Computed values

## Mg_Co defect 3.0 Å beneath the Co/Si-terminated (100) surface of CoSi
BEEF-vdW on rescaled rev-vdW-DF2 geometries results
remark: the same calculation in rev-vdW-DF2 missed its lab check on pure metals
E_segr from a like site at 4.3 Å depth to this site (negative if exothermic): -0.37 eV

## Ge (Fd-3m), C on Ge's site at the extrinsic stacking fault on (111), charge 0
HSE06 on r²SCAN geometries (VASP) results
remark: not checked against measurements
E_seg at the site nearest the fault plane, negative for binding: -0.002 eV
segregation energy at the lowest-energy site near the fault (negative = bound): -0.009 eV

## Rh (Fm3̄m), Ti substituting for Rh at an intrinsic stacking fault (ISF) on (111)
r2SCAN results
remark: not checked against measurements
E_seg at the site nearest the fault plane, negative for binding: -0.185 eV

## SiC (P63mc), interstitial Na at the double Shockley stacking fault (6,2) on (0001), 4H polytype, Zhdanov numbers counted towards the Si face, charge +1
HSE06 on r²SCAN geometries (VASP) results
remark: not checked against measurements; uncertain by about 0.01 eV from the potential step across the fault
ΔE_seg (most stable site in or adjacent to the polar fault vs. the side where the guest is lower in energy, < 0 if bound): 1.398 eV